First-principles data

Crystal; Symmetry; Functional; Result
C8H4BrN2OTl; P21/c; r2SCAN+rVV10 shifted to the HSE06 gap; "refractive index at 589 nm for light polarized along b 1.84; refractive index (589 nm, 49° from c) 1.97; refractive index at 589 nm for light polarized at 12° to a 2.41"
FeGeSi30; P1; r2SCAN shifted to the HSE06 gap; "refractive index at 589 nm for light polarized at 26° to a 4.26; refractive index (589 nm, 51° from c) 4.39; refractive index at 589 nm for light polarized at 30° to b 4.63"
LiEuAs2O7; P1; r2SCAN shifted to the HSE06 gap; "refractive index at 589 nm for light polarized at 53° to b 1.65; refractive index (589 nm, 38° from c) 1.69; refractive index at 589 nm for light polarized at 28° to a 1.70"
GeH2At2; C2/m; r2SCAN shifted to the HSE06 gap+SOC; "refractive index n_c at 589 nm 2.90; a-axis refractive index at 589 nm 4.63; refractive index at 589 nm for light polarized along b 4.64"
Sr3LaRhO6; R-3c; r2SCAN shifted to the HSE06 gap; "real part of the refractive index at 589 nm with the electric field perpendicular to c 2.08; refractive index n_c at 589 nm 2.18"
SrSnI4; C2/m; r2SCAN+rVV10 shifted to the HSE06 gap; "refractive index at 589 nm for light polarized at 19° to a 2.35; refractive index (589 nm, 11° from c) 2.40; refractive index at 589 nm for light polarized along b 2.44"
KNaRhCl6; P312; r2SCAN+rVV10 shifted to the HSE06 gap; "real part of the refractive index at 589 nm with the electric field perpendicular to c 2.07; refractive index n_c at 589 nm 3.50"
InTa3O9; P21/m; r2SCAN shifted to the HSE06 gap; "refractive index (589 nm, 19° from c) 2.19; refractive index at 589 nm for light polarized at 21° to a 2.24; refractive index at 589 nm for light polarized along b 2.25"
In2ThSnTe4; P2/m; r2SCAN+rVV10 shifted to the HSE06 gap; "refractive index (589 nm, 42° from c) 4.36; refractive index at 589 nm for light polarized along b 4.51; refractive index at 589 nm for light polarized at 24° to a 5.19"
Cs2SrPa2O7; I4/mmm; r2SCAN shifted to the HSE06 gap; "real part of the refractive index at 589 nm with the electric field perpendicular to c 1.88; refractive index n_c at 589 nm 1.95"
Li2MgTeSe4; Imma; r2SCAN shifted to the HSE06 gap; "a-axis refractive index at 589 nm 4.32; refractive index at 589 nm for light polarized along b 5.58; refractive index n_c at 589 nm 4.34"
CeV2O6(IO3); Pbcm; r2SCAN shifted to the HSE06 gap; "a-axis refractive index at 589 nm 1.65; refractive index at 589 nm for light polarized along b 1.80; refractive index n_c at 589 nm 1.91"
BaCuP; I41md; r2SCAN shifted to the HSE06 gap; "real part of the refractive index at 589 nm with the electric field perpendicular to c 3.98; refractive index n_c at 589 nm 5.12"
C12H28O4P2S4; P-1; r2SCAN+rVV10 shifted to the HSE06 gap; "refractive index (589 nm, 49° from c) 1.64; refractive index at 589 nm normal to the bc plane 1.66; refractive index (589 nm, 41° from c) 1.89"
FrMgInF6; Imma; r2SCAN shifted to the HSE06 gap; "a-axis refractive index at 589 nm 1.48; refractive index at 589 nm for light polarized along b 1.47; refractive index n_c at 589 nm 1.48"
Ti2(SO4)3; P-1; r2SCAN+U shifted to the HSE06 gap; "refractive index at 589 nm for light polarized at 37° to a 1.68; refractive index (589 nm, 47° from c) 1.70; refractive index at 589 nm for light polarized at 17° to b 1.71"
C8H8Br2; P21/c; r2SCAN+rVV10 shifted to the HSE06 gap; "refractive index at 589 nm for light polarized along b 1.80; refractive index (589 nm, 33° from c) 1.82; refractive index at 589 nm for light polarized at 22° to a 2.16"
C24H26CuO4; P-1; r2SCAN+rVV10 shifted to the HSE06 gap; "refractive index at 589 nm for light polarized at 28° to a 1.69; refractive index (589 nm, 43° from c) 1.73; refractive index at 589 nm for light polarized at 39° to b 1.87"
In(TeO3)Cl; P21/c; r2SCAN+rVV10 shifted to the HSE06 gap; "refractive index at 589 nm normal to the bc plane 2.01; refractive index at 589 nm for light polarized along b 2.01; refractive index n_c at 589 nm 2.18"
Cs2TeS4; C2/m; r2SCAN+rVV10 shifted to the HSE06 gap; "refractive index nearly perpendicular to (100) at a wavelength of 589 nm 2.16; refractive index at 589 nm for light polarized along b 3.02; refractive index (589 nm, 6° from c) 3.30"
NaFeF3; Pnma; r2SCAN+U shifted to the HSE06 gap; "a-axis refractive index at 589 nm 1.49; refractive index at 589 nm for light polarized along b 1.48; refractive index n_c at 589 nm 1.48"
C14H18N4O2S2Si; C2; r2SCAN+rVV10 shifted to the HSE06 gap; "a-axis refractive index at 589 nm 1.69; refractive index at 589 nm for light polarized along b 1.86; RI (λ = 589 nm, ⊥ ab plane) 1.95"
C8H20Cl3NPd; C2/m; r2SCAN+rVV10 shifted to the HSE06 gap; "refractive index nearly perpendicular to (100) at a wavelength of 589 nm 1.58; refractive index (589 nm, 7° from c) 1.73; refractive index at 589 nm for light polarized along b 1.76"
CaPdCl6; P-31c; r2SCAN+rVV10 shifted to the HSE06 gap; "real part of the refractive index at 589 nm with the electric field perpendicular to c 2.30; refractive index n_c at 589 nm 2.35"
CeMnO(AsO4); C2/c; r2SCAN+U shifted to the HSE06 gap; "refractive index at 589 nm normal to the bc plane 1.67; refractive index n_c at 589 nm 1.78; refractive index at 589 nm for light polarized along b 1.78"
CsIrS2; R-3m; r2SCAN shifted to the HSE06 gap; "real part of the refractive index at 589 nm with the electric field perpendicular to c 3.26; refractive index n_c at 589 nm 2.59"
Rb4NiSbCl12; Cmmm; r2SCAN+U+rVV10 shifted to the HSE06 gap; "a-axis refractive index at 589 nm 1.17; refractive index at 589 nm for light polarized along b 1.62; refractive index n_c at 589 nm 1.91"
Sr2BiTaO6; C2/m; r2SCAN shifted to the HSE06 gap; "refractive index at 589 nm for light polarized along b 2.23; refractive index (589 nm, 28° from c) 2.24; refractive index at 589 nm for light polarized at 62° to a 2.27"
Li3RuO4; P2/c; r2SCAN shifted to the HSE06 gap; "refractive index at 589 nm for light polarized at 9° to a 2.36; refractive index at 589 nm for light polarized along b 2.49; refractive index at 589 nm approximately along c* 2.56"
Mn2PdCl8; C2/m; r2SCAN+U+rVV10 shifted to the HSE06 gap; "refractive index (589 nm, 39° from c) 3.22; refractive index at 589 nm for light polarized at 48° to a 2.50; refractive index at 589 nm for light polarized along b 1.98"
KInTi2O6; C2/c; r2SCAN shifted to the HSE06 gap; "refractive index (589 nm, 31° from c) 1.90; refractive index at 589 nm for light polarized at 47° to a 1.93; refractive index at 589 nm for light polarized along b 1.97"
SrMg3Cl8; R-3m; r2SCAN+rVV10 shifted to the HSE06 gap; "real part of the refractive index at 589 nm with the electric field perpendicular to c 1.66; refractive index n_c at 589 nm 1.68"